gaseous NiH(dmamp)⁺, doublet, cation of: (1-dimethylamino-2-methyl-2-propoxo)hydridonickel
functional: ωB97M-V//ωB97X-D3(BJ)
ΔE_elec (quartet − doublet): 0.35 eV